Formula  Space group  System  Functional  Remark  ²⁹Si isotropic hf coupling (Axx + Ayy + Azz)/3 [MHz]  b(²⁹Si) (A∥ = a + 2b) [MHz]
β-Si3N4  P63/m  Bi on Si's site, charge 0, spin 1/2, about Cs symmetry, nucleus: Si with 4 N at 1.69 to 1.76 Å, 3.97 Å from the atom with the most spin  DD-PBE0 on HSE06 geometries  this charge is never the stable one; the isotropic part lacks core polarization  5.19  -0.88
4H-SiC  P6₃mc  substitutional F impurity at the C site paired with a substitutional Ge impurity at the Si site, 4H polytype, charge 0, spin 1/2, on the hexagonal site of Si and the quasi-cubic site of C, about C1 symmetry, nucleus: Si with 3 C at 1.83 to 1.85 Å and 1 Si at 2.65 Å, with the most spin  DD-PBE0 on HSE06 geometries  the isotropic part lacks core polarization  -105  -52.3
diamond cubic Si  Fd-3m  Pt on Si's site next to Sn on Si's site, charge -1, spin 1/2, about C1 symmetry, nucleus: Si with 1 Pt at 2.31 Å and 3 Si at 2.33 to 2.37 Å, 2.31 Å from the atom with the most spin  PBEsol on HSE06 geometries  not a gapped ground state in this method; sensitive to the k-mesh; rough, as it's sensitive to the k-mesh; the isotropic part lacks core polarization  -36.7  -8.19
α-quartz SiO₂  -  substitutional As impurity at the Si site paired with a substitutional Zr impurity at the Si site, charge 0, spin 1/2, about C1 symmetry, nucleus: Si with 4 O at 1.61 to 1.63 Å, 3.11 Å from the atom with the most spin  PBEsol on HSE06 geometries  this charge is never the stable one; the isotropic part lacks core polarization  -18.5  -2.71